DFT results

Formula  Space group  System  Method  Cubic-to-harmonic force ratio in percent at classical thermal displacements  Four-phonon scattering as a percentage of all scattering of heat-carrying phonons  Tunnelling contribution as a percentage of thermal conductivity
ordered Sc0.5Al0.5N  #26  at T = 300 K  r2SCAN meta-GGA  14  3  0.00